{"compound": "otherwise H-terminated Si(110)", "system": "band of the bend of SiH bonded to three Si (mixed with the rock of BH2 bonded to Si; 7 modes per cell) at the reacting site after the step BH3(g) → BH2* + H* (at two bonded surface atoms (bare Si and bare Si)), A_cell = 1.3 nm²", "method": "PBEsol", "remark": "the product may have lower forms", "harmonic freq. (intensity-weighted avg.) [cm⁻¹]": 596}